Y2VO4(PO4) (I-4m2)
functional: DFT (r2SCAN)
bulk elastic modulus: 142 GPa